r²SCAN ΔSCF run on low-density amorphous InGaZnO4 (5.53 g/cm³), In atom (neighbours O at 2.07, 2.07, 2.11, 2.28, 2.39 and 2.48 Å; nearest metal Zn at 3.10 Å), defect-free, quenched sample 8 (remark: not checked against measurements; a learned potential made the glass) finished: ΔE_B(In 3d) with respect to the pristine-film In average = -0.18 eV